Simulation summary

| Crystal | Space group | Case | Method | Result | lab value |
|---|---|---|---|---|---|
| orthorhombic SnPbO2 | No. 31 | superlattice, 2/2 stacking | r2SCAN+rVV10 | Pb–neighbour distance averaged over the 3 closest atoms 2.272 angstrom | - |
| MgPtGa | P63/mmc | - | BEEF-vdW | near-Fermi-level density of states (DOS, window half-width ≈ 0.4 eV) 0.317 states/eV per atom | - |
| rock-salt GaTe | Fm-3m | - | RPA@r2SCAN | E_f -0.23 eV per atom | GaTe (C2/m): formation enthalpy -78.8 kJ/mol (298 K, calorimetry) |
| tetragonal BaGa3Al | No. 107 | - | MACE-MPA-0 (machine-learned potential) | elastic constant C44 39.37 GPa; Poisson's ratio (Hill) 0.252; longitudinal sound velocity vl (polycrystalline) 4.027 km s⁻¹; speed of sound (shear waves, polycrystal) 2.318 km s⁻¹; θD^el 268.2 K | - |